DFT results

Compound & System & Theory & Remark & Energy relative to H on the surface [eV] \\
\hline
subsurface H interstitial in Pt(111) & the most weakly bound atom of an adsorbed layer of 14.8 H atoms/nm² (7 per cell), with the others left on the surface, most stable site up to 2.15 Å deep & r2SCAN+rVV10 on rescaled rev-vdW-DF2 geometries & the same calculation in rev-vdW-DF2 missed its lab check on pure metals & 0.68 \\
interstitial H atom just below the stepped (321) surface of molybdenum & the most weakly bound atom of an adsorbed layer of 14.4 H atoms/nm² (8 per cell), with the others left on the surface, most stable site up to 2.15 Å deep & RPBE on rescaled rev-vdW-DF2 geometries & the same calculation in rev-vdW-DF2 missed its lab check on pure metals & 0.80 \\
subsurface H interstitial in CoSi(100) (Co/Si termination) & the most weakly bound atom of an adsorbed layer of 10.3 H atoms/nm² (8 per cell), with the others left on the surface, most stable site up to 2.15 Å deep & RPBE on rescaled rev-vdW-DF2 geometries & the same calculation in rev-vdW-DF2 missed its lab check on pure metals; metastable, as a structure with two adatoms bonded lies lower; reference state: metastable, as a structure with two adatoms bonded lies lower & 0.90 \\
subsurface interstitial H under the Al-terminated RuAl(100) surface & the most weakly bound atom of an adsorbed layer of 9.8 H atoms/nm² (7 per cell), with the others left on the surface, most stable site up to 2.15 Å deep & r2SCAN+rVV10 on rescaled rev-vdW-DF2 geometries & the same calculation in rev-vdW-DF2 missed its lab check on pure metals & 0.87 \\
atomic hydrogen incorporated interstitially in tetragonal WSi2 just below its Si-terminated (112) facet & the most weakly bound atom of an adsorbed layer of 9.7 H atoms/nm² (8 per cell), with the others left on the surface, most stable site 2.15 to 4.3 Å deep & rev-vdW-DF2 & this method missed its lab check on pure metals & 1.44 \\